DFT results

## MgLaRhSi<sub>2</sub> (space group I-4m2, #119)
MACE-MPA-0 (machine-learned potential) results
single-crystal elastic constant C44: 70.55 GPa
Hill-averaged Poisson ratio: 0.276
polycrystalline longitudinal elastic wave velocity v<sub>l</sub>: 5.619 km/s
speed of sound (shear waves, polycrystal): 3.123 km/s
elastic Debye temperature θ<sub>D</sub>: 388.3 K

## CsCaCO<sub>3</sub>F (space group P-6m2, #187)
SevenNet-0 (machine-learned potential) results
single-crystal elastic constant C44: 17.01 GPa
Hill-averaged Poisson ratio: 0.333
polycrystalline longitudinal elastic wave velocity v<sub>l</sub>: 4.431 km/s
speed of sound (shear waves, polycrystal): 2.215 km/s
elastic Debye temperature θ<sub>D</sub>: 288.8 K